Bi2AlRuO6 in R3 was studied in DFT (PBE), where its atomic volume equals 12 Å^3/atom.